DFT results

Compound & Symmetry & System & Functional & Remark & Reciprocal of the direction-averaged inverse hole effective mass [m_0] \\
\hline
InGaAlP3 & Cm & -0.5% uniaxial strain along [010] & PBE+D3(BJ) & - & 0.250 \\
Hf3ZrO8 & No. 25 & (010) biaxial strain, ε = -1.5% & r2SCAN+rVV10 & doubtful & 1.890 \\
CaCd2ZnO4 & No. 156 & - & DFT-PBEsol & - & 0.863 \\
SnWO5 & No. 107 & - & DFT-PBEsol & doubtful & 1.528 \\